DFT results

crystal  symmetry  system  measured  method  result
Cu16GaAl15Se16S16  C2  -  -  r²SCANh  calculated band gap including spin-orbit coupling 2.49 eV; crystal density 4.25 g/cm^3; formation energy with respect to competing phases 12 meV/atom
Ta4VSi3  I4/mcm  (210) surface  -  r²SCAN  work function 4.39 eV
(11-20) Ti3MnCo4 surface  R-3m  -  -  r²SCAN  r²SCAN adsorption energy of O -2.60 eV
Co8Rh15ZrS32  Cm  -  -  r²SCAN  incompressibility 106 GPa
BaSi2O5  Cmce  -  -  r²SCAN  magnetic moment per atom 0.00 Bohr magnetons per atom
YSb3Te6  P21/m  (10-1) surface  -  r²SCAN+rVV10  VBM depth below vacuum 4.31 eV
NiVF6  R-3  -  -  r²SCAN+rVV10  CBM effective mass 20.96 m0
Mn3Al  I4/mmm  V(Mn)⁰ defect  -  r²SCAN  net magnetic moment of the vacancy supercell relative to the pristine supercell -1.94 μ_B
Ba3Bi5  Fdd2  -  -  r²SCAN+rVV10  elongation of the equilibrium crystal shape 1.05; flatness of the minimum-surface-energy crystal shape 1.11; percentage area of the main crystallographic form in the equilibrium habit 28 %; weighted surface energy γ̄ (Wulff shape) 0.52 J/m2; nanoparticle formation energy (size 5 nm) -0.742 eV/atom; sphericity of the equilibrium crystal shape 0.95
CsSnS3  P-1  -  band gap 2.44 eV (triclinic)  HSE  calculated smallest direct band-gap energy Eg,dir 2.87 eV; calculated band gap including spin-orbit coupling 2.72 eV
(110) YCu surface  Pm-3m  -  -  r²SCAN  specific surface energy 1.16 J/m2
Lu3Os2Ga9  Immm  -  -  r²SCAN  crystal density 10.66 g/cm^3; formation energy with respect to competing phases 36 meV/atom; E_coh per atom 4.41 eV/atom; total density of states (TDOS) at EF 0.26 per eV per atom